Simulation summary

According to r2SCAN, GaNiCoAs (Pmn2₁, No. 31) has a crystallographic density D_x of 8.24 g cm⁻³, a formation energy with respect to competing phases of 61 meV/atom, a cohesive energy of the solid of 4.02 eV atom⁻¹ and a density of states at the Fermi energy of 0.25 per eV per atom. According to r²SCAN+U, CoB₂O₄ (C2/c, No. 15) has a crystallographic density D_x of 4.35 g cm⁻³ and a formation energy with respect to competing phases of 47 meV/atom. According to r2SCAN, Co2CuGe3 (P4/mmm) has a crystallographic density D_x of 8.43 g cm⁻³, a formation energy with respect to competing phases of 286 meV/atom, a cohesive energy of the solid of 3.95 eV atom⁻¹ and a density of states at the Fermi energy of 0.31 per eV per atom. According to r²SCAN+U, WBiO₄ (P2₁/c, No. 14) has a crystallographic density D_x of 9.24 g cm⁻³ and a formation energy with respect to competing phases of 45 meV/atom. At the r2SCAN level, Gd₄O₅ (Pbca, No. 61) shows a crystallographic density D_x of 7.36 g cm⁻³, a formation energy with respect to competing phases of 50 meV/atom and a cohesive energy of the solid of 6.76 eV atom⁻¹. At the r2SCAN level, ScZn₂LiS₄ (P3̄m1, No. 164) shows a crystallographic density D_x of 3.40 g cm⁻³, a formation energy with respect to competing phases of 51 meV/atom and a cohesive energy of the solid of 4.00 eV atom⁻¹. At the r²SCAN+rVV10 level, Hf2Ni3Cu4Cd2Zn (Cmc21) shows a crystallographic density D_x of 10.84 g cm⁻³, a cohesive energy of the solid of 4.31 eV atom⁻¹ and a density of states at the Fermi energy of 0.596 per eV per atom. According to r2SCAN, TiCa₂F₆ (P1̄, No. 2) has a crystallographic density D_x of 3.42 g cm⁻³, a formation energy with respect to competing phases of 50 meV/atom and a cohesive energy of the solid of 5.44 eV atom⁻¹.